Computed values

Task: estimate the SevenNet-0 (machine-learned potential) result for TiZrPb<sub>2</sub>O<sub>6</sub> [No. 123].
Answer: V/N 13.8 Å³/atom

Q: What does PBE+D3(BJ) give for Mo2S2SeTe [Pm]?
A: The unit-cell parameter a is 5.621 Å, the lattice parameter b is 3.262 Å, the c-axis length is 12.86 Å, the calculated density is 6.518 g cm⁻³, the mean NN distance is 2.472 Å and the conventional-cell β is 90.53 deg.

Task: estimate the r²SCAN result for MoWO5 [Amm2].
Answer: average DOS within approximately ±0.2 eV of the Fermi level 0.208 states/eV per atom, spin polarization near the Fermi level 24.10 % and highest spin magnetic moment among all atomic sites 0.811 Bohr magnetons

Q: What does r²SCAN give for face-centered cubic Rh?
A: The average DOS within approximately ±0.2 eV of the Fermi level is 1.331 states/eV per atom and the mean carrier speed at the Fermi energy is 6.057 10⁵ m/s.